First-principles data

Ag3In3Sn2 (space group Pmm2), at 2 GPa by LDA => density of states within about 0.2 eV of the Fermi level 0.350 states/eV per atom
GaSbSeTe2 (space group R3m) by PBE+D3(BJ) => density of states within about 0.2 eV of the Fermi level 0.184 states/eV per atom
Hg2TeS (space group R-3m) by LDA => density of states within about 0.2 eV of the Fermi level 0.540 states/eV per atom, mean Fermi velocity 6.057 10⁵ m/s
CoPdSn4 (space group P4/mmm), fixed CoNiSn4 cell by RPBE => density of states within about 0.2 eV of the Fermi level 0.460 states/eV per atom